Simulation summary

| formula | symmetry | system | method | result |
|---|---|---|---|---|
| tetragonal MoTiH3 | P4/nmm, No. 129 | - | DFT-r2SCAN | highest vibration at Γ, without the longitudinal shift 1354 cm⁻¹; lowest optical vibration 129 cm⁻¹; frequency of H in step with its own copies 1240 cm⁻¹ |
| cubic IrCaRbH6 | F-43m, No. 216 | - | DFT-r2SCAN | density 4.65 g/cm³; energy above competing phases 40 meV/atom; cohesive energy 3.20 eV/atom |
| BiMgO3F | Amm2 | - | DFT-HSE06 | calculated least direct gap 1.43 eV |
| tetragonal AlTlSe2 | I4/mcm, No. 140 | - | DFT-HSE06 | calculated least direct gap 1.02 eV |
| hexagonal Sn5Nb3Cs | P6/mmm, No. 191 | - | DFT-r2SCAN | formation energy -0.10 eV/atom |
| trigonal SnTi4C3 | P3m1, No. 156 | - | DFT-r2SCAN | magnetic moment 0.00 μB/atom |
| trigonal UO3 | P-3m1, No. 164 | temperature: 300 | r2SCAN+rVV10 | lattice thermal conductivity in r2SCAN with dispersion forces at 300 K in the best direction 7.5 W/(m K); lattice thermal conductivity in its worst direction at 300 K by the Boltzmann equation in r2SCAN 1.06 W/(m K); ratio of the lattice thermal conductivity in r2SCAN with dispersion forces at 300 K in the best direction to that in the worst 7.0; mean lattice thermal conductivity with one isotope of each element at 300 K by the Boltzmann equation in r2SCAN 5.33 W/(m K); mean width of the phonons, as a share of their frequency, in r2SCAN with dispersion forces at 300 K 2.5 %; share of the lattice thermal conductivity that is tunnelling between modes at 300 K by the Boltzmann equation in r2SCAN 6 % |
| cubic Sn3InCaSb3 | Pm-3m, No. 221 | - | r2SCAN+rVV10 | density 6.20 g/cm³; energy above competing phases 195 meV/atom; cohesive energy 3.10 eV/atom; states at Fermi level 0.57 per eV per atom |
| BaMgHgP | P4/nmm | - | r2SCAN+rVV10 | density 5.95 g/cm³; energy above competing phases 89 meV/atom; cohesive energy 2.92 eV/atom; states at Fermi level 0.37 per eV per atom |
| hexagonal CuY3GeO7 | P63, No. 173 | - | DFT-r2SCAN | magnetic moment 0.00 μB/atom |
| hexagonal Be3ThLa2Si3 | P63/mcm, No. 193 | - | r2SCAN+rVV10 | density 5.77 g/cm³; energy above competing phases 8 meV/atom; cohesive energy 5.18 eV/atom; states at Fermi level 0.51 per eV per atom |
| Ba2CuP2 | C2/m | - | r2SCAN+rVV10 | density 4.50 g/cm³; energy above competing phases 225 meV/atom; cohesive energy 3.95 eV/atom; states at Fermi level 0.51 per eV per atom |
| hexagonal SnCo | P6/mmm, No. 191 | - | DFT-r2SCAN | volume 16.7 Å³/atom |
| monoclinic Ti2YO5F | Cm, No. 8 | - | DFT-r2SCAN | highest vibration at Γ, without the longitudinal shift 771 cm⁻¹; strongest Raman line between 120 and 400 cm⁻¹ 169 cm⁻¹; scattering efficiency of the strongest Raman line between 120 and 400 cm⁻¹ 944.3 10⁻⁹ per cm and steradian; scattering efficiency of all the Raman lines between 120 and 400 cm⁻¹, longitudinal ones aside 1615.9 10⁻⁹ per cm and steradian; share of the strongest Raman line between 120 and 400 cm⁻¹ in the spectrum's area 40 % |
| orthorhombic Y2RbF7 | Cmmm, No. 65 | - | DFT-r2SCAN | formation energy -4.19 eV/atom |
| tetragonal IrCo2Ti | P4/mmm, No. 123 | - | DFT-r2SCAN | volume 12.8 Å³/atom |
| CaBe2Ge2-type Ni2NdAs2 | - | - | a learned potential, quasi-harmonic to first order, on a structure that the potential relaxed and DFT didn't | thermal expansion along c at 300 K by a learned potential 4.3 10⁻⁶/K |
| K3VS4 | I-43m | - | r2SCAN+rVV10 | density 2.27 g/cm³; energy above competing phases 54 meV/atom; cohesive energy 3.84 eV/atom |
| orthorhombic ZnCs2F4 | Pnma, No. 62 | - | r2SCAN, of the electrons alone, at long wavelengths | refractive index 1.485; birefringence 0.015 |
| double perovskite TaScBa2O6 | - | - | DFT-r2SCAN | electronic permittivity 4.55; lowest optical vibration at Γ 112 cm⁻¹; highest vibration at Γ, with the longitudinal shift 812 cm⁻¹ |
| Sr19V12O49 | P3 | no spin | DFT-r2SCAN | density 3.86 g/cm³; cohesive energy 5.94 eV/atom |
| orthorhombic Pb2CaO3 | Immm, No. 71 | - | DFT-r2SCAN | magnetic moment 0.00 μB/atom |
| monoclinic Li3ClF6 | C2/m, No. 12 | - | DFT-HSE06 | calculated band gap 4.51 eV |
| KH2ClF6 | C2/m | - | DFT-HSE06 | magnetic moment 0.00 μB/atom |
| B2 OsTi | - | - | phonons alone in r2SCAN, at 300 K | mean free path of electrons at 300 K 61.3 nm |
| CdSb8As | R-3m | - | r2SCAN+rVV10 | least plasma energy over polarisations 6.66 eV; mean ε2 of the transitions between bands from 800 to 2500 nm 86.7 |
| CoCuAl | P4mm | - | DFT-r2SCAN | volume 11.8 Å³/atom |
| tetragonal Ir2CaSi2 | I4/mmm, No. 139 | - | DFT-r2SCAN | resistivity at 300 K 11.3 μΩ cm |
| rhombohedral Zr3B4C | R-3m, No. 166 | - | DFT-r2SCAN | mean linear thermal expansion at 300 K in the full quasi-harmonic approximation by r2SCAN 5.4 10⁻⁶/K; share of the other modes' expansion at 300 K that stiffening modes cancel, by r2SCAN 0.0 % |
| orthorhombic AuPtRa2 | Amm2, No. 38 | - | isotropic Eliashberg theory in PBEsol | superconducting temperature by isotropic Eliashberg theory 0.0 K |
| orthorhombic ZnBeNb | Imma, No. 74 | - | linear response in PBEsol | electron-phonon coupling λ 0.24 |
| tetragonal PtNb4Hf2 | I4/mmm, No. 139 | - | DFT-r2SCAN | density 11.87 g/cm³; energy above competing phases 16 meV/atom; cohesive energy 6.65 eV/atom; states at Fermi level 1.11 per eV per atom |